[DFT-HSE06] Si-I, Te at a substitutional site next to C at a substitutional site, charge +1, spin 1/2, about C3v symmetry (remark: sensitive to the k-mesh): total spin population on the C atoms = 0.60 electrons, total spin population on the Si atoms = 0.34 electrons, total spin population on the Te atoms = 0.06 electrons
[PBEsol on HSE06 geometries] bixbyite In₂O₃, F atom occupying an O lattice site next to a C atom occupying an O lattice site, charge 0, spin 1/2, about C1 symmetry (remark: this charge is never the stable one): total spin population on the C atoms = 0.61 electrons, total spin population on the F atoms = 0.01 electrons, total spin population on the In atoms = 0.09 electrons, total spin population on the O atoms = 0.30 electrons
[DD-PBE0 on HSE06 geometries] β-Si3N4 (P63/m), C on Si's site next to Ti on Si's site, charge +1, spin 1/2, about C1 symmetry: total spin population on the C atoms = 0.00 electrons, total spin population on the N atoms = 0.98 electrons, total spin population on the Si atoms = 0.02 electrons, total spin population on the Ti atoms = 0.00 electrons
[r2SCAN on HSE06 geometries] C (No. 227), C vacancy next to Sn at a substitutional site, charge 0, spin 1, about D3d symmetry: total spin population on the C atoms = 2.00 electrons, total spin population on the Sn atoms = 0.00 electrons
[r2SCAN on HSE06 geometries] monoclinic ZrO₂ (No. 14), Ca atom occupying a Zr lattice site next to a C atom occupying an O lattice site, charge -1, spin 1/2, on the O site with 3 Zr at a mean 2.09 Å, about C1 symmetry: total spin population on the C atoms = 0.69 electrons, total spin population on the Ca atoms = 0.00 electrons, total spin population on the O atoms = 0.22 electrons, total spin population on the Zr atoms = 0.09 electrons
[PBEsol on HSE06 geometries] 4H-SiC, F at an interstitial site next to a Sc atom occupying a Si lattice site, 4H polytype, charge +1, spin 1/2, on the quasi-cubic site of Si, about Cs symmetry: total spin population on the C atoms = 0.82 electrons, total spin population on the F atoms = 0.02 electrons, total spin population on the Sc atoms = 0.10 electrons, total spin population on the Si atoms = 0.07 electrons
[DD-PBE0 on HSE06 geometries] monoclinic HfO₂ (No. 14), La atom occupying a Hf lattice site next to a C atom occupying an O lattice site, charge -2, spin 1/2, on the O site with 4 Hf at a mean 2.20 Å, about C1 symmetry: total spin population on the C atoms = 0.71 electrons, total spin population on the Hf atoms = 0.06 electrons, total spin population on the La atoms = 0.09 electrons, total spin population on the O atoms = 0.15 electrons
[DD-PBE0 on HSE06 geometries] HfZrO4 (Pc), C on O's site next to Ga on Hf's site, polar orthorhombic phase, Hf and Zr in alternate (001) planes, charge 0, spin 1/2, on the O site with 2 Hf and 1 Zr at a mean 2.11 Å, about C1 symmetry (remark: this charge is never the stable one): total spin population on the C atoms = 0.75 electrons, total spin population on the Ga atoms = 0.01 electrons, total spin population on the Hf atoms = 0.02 electrons, total spin population on the O atoms = 0.20 electrons, total spin population on the Zr atoms = 0.02 electrons
[r2SCAN on HSE06 geometries] diamond-cubic Ge, N at a substitutional site next to C at a substitutional site, at the measured lattice, charge -2, spin 1/2, about C1 symmetry (remark: probably depends on the cell's size): total spin population on the C atoms = 0.00 electrons, total spin population on the Ge atoms = 1.00 electrons, total spin population on the N atoms = 0.00 electrons
[DFT-HSE06] low quartz (SiO₂), Li at an interstitial site next to a C atom occupying an O lattice site, charge 0, spin 1/2, about C1 symmetry: total spin population on the C atoms = 0.82 electrons, total spin population on the Li atoms = 0.00 electrons, total spin population on the O atoms = 0.13 electrons, total spin population on the Si atoms = 0.05 electrons